{"formula": "CdI2-type silicon disulfide", "case": "sheet, layer count 1", "xc": "rVV10", "conduction band minimum below the vacuum level [eV]": 5.3}
{"formula": "FeGa12Mn", "sg": "#38", "xc": "r²SCAN+SOC", "DOS within ~0.4 eV of EF [states/eV per atom]": 0.332}
{"formula": "LaLi2NaP2", "sg": "#164", "case": "(11-20) face, 6.4 Å slab", "xc": "r²SCAN+SOC", "remark": "doubtful: it includes the strain energy of another functional's geometry", "E_surf [J/m²]": 1.0}
{"formula": "Rh2Ta", "sg": "#63", "case": "(001) face, 9.7 Å slab", "xc": "HSE", "electron work function [eV]": 4.6}
{"formula": "PtRu2Si6Zr6", "sg": "#71", "xc": "vdW-DF2", "calculated band gap [eV]": 0.0}
{"formula": "Si4Y3", "sg": "#63", "case": "germanium atom occupying a silicon lattice site (next to 2 Si), sublattice concentration 1/16", "xc": "HSE", "DOS within ~0.4 eV of EF [states/eV per atom]": 0.285}
{"formula": "FeCo4Ni8", "sg": "C2/m", "case": "(100) surface, 11.7 Å film", "xc": "GGA-PBEsol", "DOS within ~0.2 eV of EF [states/eV per atom]": 1.190, "spin polarization around the Fermi energy [%]": -75.81, "largest atomic spin magnetic moment [Bohr magnetons]": 2.658}
{"formula": "ordered GaAs0.5Sb0.5", "sg": "#31", "case": "aluminum atom occupying a gallium lattice site (next to 1 As and 3 Sb), sublattice concentration 1/16", "xc": "HSEsol", "calculated largest spacing between adjacent energy levels near the Fermi level [eV]": 0.843, "calculated energy gap between occupied and unoccupied states [eV]": 0.843, "expt.": "undoped GaAs0.5Sb0.5 (alloy, F-43m): band gap = 0.81 eV"}
{"formula": "Br3LiSn", "sg": "#36", "case": "sheet, layer count 1", "xc": "vdW-DF2", "valence band maximum below the vacuum level [eV]": 7.1}
{"formula": "FeMgP2Ru", "sg": "#119", "xc": "r²SCAN", "a-axis lattice constant [Å]": 3.913, "unit cell dimension c [Å]": 9.027}
{"formula": "ReSSe3W", "sg": "#31", "case": "sheet, 2-layer", "xc": "rVV10", "remark": "doubtful: the cells may differ in a second way, such as a distortion that only some of them made, so their differences needn't come from the stated change", "electron work function [eV]": 4.5}
{"formula": "Nb2Te3", "sg": "#11", "xc": "GGA-PBEsol", "DOS within ~0.2 eV of EF [states/eV per atom]": 0.475}